Simulation summary

TaNSe [P21/c], +0.8% uniaxial strain parallel to [010] | r2SCAN meta-GGA | density of states within about 0.4 eV of the Fermi level 0.108 states/eV per atom
MgGeO3 [R-3], on the lattice of MgSiO3 | r2SCAN meta-GGA | hole mass (harmonic mean over directions) 1.462 m_e
TlInNP [R3m], at 3 GPa | r²SCAN+D3(BJ) (remark: doubtful) | mean Fermi velocity 3.636 10⁵ m/s
SnPtS4 [Imma] | DFT (PBE) | hole mass (harmonic mean over directions) 0.674 m_e
Al3P2As [I-4m2] | PBE+D3(BJ) | lowest optical phonon at the zone centre (negative if imaginary) 102.7 cm⁻¹
Sn4S2SeTe [Pmmm] | SevenNet-0 (machine-learned potential) | formation energy -0.34 eV/atom
gallium phosphide [R-3m], -2.4% isotropic strain within the (10-10) plane | CHGNet 0.3.0 (machine-learned potential) | energy relative to the unstrained cell 5.819 meV/atom | mean in-plane stress, positive in tension -1.743 GPa
ZrNbCN [P4/mmm], +2.4% isotropic strain within the (001) plane | DFT-LDA | density of states within about 0.2 eV of the Fermi level 0.371 states/eV per atom | mean Fermi velocity 7.715 10⁵ m/s